Within r2SCAN, Zr₆N (No. 148) is found to have a lowest plasma frequency of any direction of 2.12 eV, a highest plasma frequency of any direction of 2.73 eV, a root-mean-square Fermi velocity of 2.37 10⁵ m/s, a resistivity times mean free path of 22.7 10⁻¹⁶ Ω m², a resistivity times mean free path, along the best axis of 17.8 10⁻¹⁶ Ω m² and a resistivity times mean free path, along the worst axis of 26.4 10⁻¹⁶ Ω m².

Within r2SCAN, HfTiV₂Ga₂ (No. 38) is found to have a lowest plasma frequency of any direction of 2.28 eV, a highest plasma frequency of any direction of 2.48 eV, a Fermi velocity of 2.07 10⁵ m/s, a resistivity times mean free path of 19.9 10⁻¹⁶ Ω m², a resistivity times mean free path, along the best axis of 17.7 10⁻¹⁶ Ω m² and a resistivity times mean free path, along the worst axis of 21.2 10⁻¹⁶ Ω m².

Y₃Ag₅ (No. 189) was studied in r2SCAN, where its lowest plasma frequency of any direction equals 3.07 eV, its highest plasma frequency of any direction equals 3.78 eV, its root-mean-square Fermi velocity equals 3.83 10⁵ m/s, its resistivity times mean free path equals 19.8 10⁻¹⁶ Ω m², its resistivity times mean free path, along the best axis equals 15.0 10⁻¹⁶ Ω m² and its resistivity times mean free path, along the worst axis equals 23.6 10⁻¹⁶ Ω m².

ScNi (No. 63) was studied in r2SCAN, where its lowest plasma frequency of any direction equals 3.21 eV, its highest plasma frequency of any direction equals 5.76 eV, its root-mean-square Fermi velocity equals 4.40 10⁵ m/s, its resistivity times mean free path equals 10.1 10⁻¹⁶ Ω m², its resistivity times mean free path, along the best axis equals 7.3 10⁻¹⁶ Ω m² and its resistivity times mean free path, along the worst axis equals 22.4 10⁻¹⁶ Ω m².

YAuSi (P63/mmc) was studied in PBE, where its lowest plasma frequency of any direction equals 3.04 eV, its highest plasma frequency of any direction equals 3.47 eV, its root-mean-square Fermi velocity equals 4.30 10⁵ m/s, its resistivity times mean free path equals 22.5 10⁻¹⁶ Ω m², its resistivity times mean free path, along the best axis equals 18.7 10⁻¹⁶ Ω m² and its resistivity times mean free path, along the worst axis equals 25.1 10⁻¹⁶ Ω m².

2H-NbS₂ was studied in PBEsol, where its lowest plasma frequency of any direction equals 2.62 eV, its highest plasma frequency of any direction equals 3.62 eV, its root-mean-square Fermi velocity equals 2.96 10⁵ m/s, its resistivity times mean free path equals 14.1 10⁻¹⁶ Ω m², its resistivity times mean free path, along the best axis equals 11.2 10⁻¹⁶ Ω m² and its resistivity times mean free path, along the worst axis equals 28.8 10⁻¹⁶ Ω m².

Within r2SCAN, LaRhGe₃ (No. 107) is found to have a lowest plasma frequency of any direction of 3.89 eV, a highest plasma frequency of any direction of 4.15 eV, a root-mean-square Fermi velocity of 6.17 10⁵ m/s, a resistivity times mean free path of 20.0 10⁻¹⁶ Ω m², a resistivity times mean free path, along the best axis of 17.4 10⁻¹⁶ Ω m² and a resistivity times mean free path, along the worst axis of 21.5 10⁻¹⁶ Ω m².

Within PBEsol, CsPd₅PbS₂ (No. 123) is found to have a lowest plasma frequency of any direction of 0.78 eV, a highest plasma frequency of any direction of 3.34 eV, a root-mean-square Fermi velocity of 3.16 10⁵ m/s, a resistivity times mean free path of 23.2 10⁻¹⁶ Ω m², a resistivity times mean free path, along the best axis of 15.9 10⁻¹⁶ Ω m² and a resistivity times mean free path, along the worst axis of 312.2 10⁻¹⁶ Ω m².